compound  space group  method  formation energy [eV/atom]
Co₃ZnSi₂  P4/mmm  r2SCAN  -0.3
Bi₂ZrO₄F₂  Aea2  HSE06  -2.3
NaCuO₂  Cmcm  r2SCAN+U  -1.1
Na₄SnP₆O₁₈  P1  r2SCAN+rVV10  -2.3
InP₁₀N₁₇  Cm  HSE06  -0.3
ZnMnSe₂  P4̄m2  HSE06  -1.0
HfV(BO₃)₂  R3̄  r2SCAN+U  -3.0
RuOs₃Si₄  Im3̄m  r2SCAN  -0.4